Calculated properties

When triangular Ir islands of 10 atoms on the (111) surface of Ir (Fm$\bar{3}$m, no. 225) (unreconstructed, one layer high on the crystal's own sites, 6×6 cell, one bounded by A steps (square microfacets) and one by B steps (triangular microfacets)) is calculated with r2SCAN+rVV10 on rescaled PBEsol geometries (remark: not checked against measurements; includes the corners and the periodic images), the excess energy of the island bounded by A steps over that bounded by B steps is 918 meV and the excess energy of the island bounded by A steps over that bounded by B steps, per atomic spacing of total edge length is 68.4 meV.